DFT results

β-silicon nitride, interstitial Si, charge +3, Cs symmetry | HSE06 at r2SCAN's lattice (remark: further local modes may be missing) | d$_{min}$(Si–N) at the defect 1.742 Å